calcium zirconium tantalum nitride (Ca3ZrTa3N8) (R-3m), neutral missing Ta atom (v_Ta), 30-site supercell by HISS => density of states within about 0.4 eV of the Fermi level 0.163 states/eV per atom
TaSe2 (P-6m2), Sb substituting for Ta (site 1 of 3), 1 in 12 by HSE06+D3(BJ) => density of states within about 0.4 eV of the Fermi level 0.508 states/eV per atom
CsCl-type RuTi, As atom occupying a Ti lattice site (As_Ti), on 1 of 16 sublattice sites by r2SCAN+SOC => density of states within about 0.4 eV of the Fermi level 0.253 states/eV per atom
Ag3Au3GaIn2Y3 (Imm2) by SOGGA => density of states within about 0.4 eV of the Fermi level 0.358 states/eV per atom, energy of mixing from YAuAgIn and YAuAgGa in the F-43m structure 0.207 meV/atom